According to r2SCAN with HSE06 band edges, a missing titanium atom in SrTiO3 [Imma] (remark: further charges may be stable; By its imaginary polar vibration the perfect crystal would distort at 0 K, and these numbers are for the undistorted form) has a (2+/+) thermodynamic transition level above the valence band edge of 0.90 eV, a (2+/+) thermodynamic transition level below the conduction band edge of 2.49 eV, a (+/4−) thermodynamic transition level above the valence band edge of 1.07 eV and a (+/4−) thermodynamic transition level below the conduction band edge of 2.31 eV.